Computed values

Mg<sub>2</sub>Hf<sub>2</sub>Te<sub>4</sub>IBr<sub>3</sub> (P3m1) | r2SCAN+D4 | rigidity modulus: 13 GPa | Young's modulus: 32 GPa
ZnFeO<sub>2</sub> (Fdd2) | r2SCAN+U | rigidity modulus: 27 GPa | Young's modulus: 76 GPa